[r2SCAN meta-GGA] a-InGaZnO4, Zn atom (neighbours O at 1.97, 1.97, 1.97 and 1.99 Å; nearest metal Ga at 2.95 Å; 2.4 Å from the defect) at interstitial H (charge +1; as a hydroxyl; nearest metals Ga at 2.3 Å, Zn at 2.4 Å, Zn at 2.6 Å, In at 2.8 Å and In at 2.8 Å) (remark: such values missed their lab check; a learned potential made the glass; includes a lasting rearrangement of the glass): quadrupole coupling C_Q of ⁶⁷Zn = 43.0 MHz, field-gradient asymmetry η = 0.13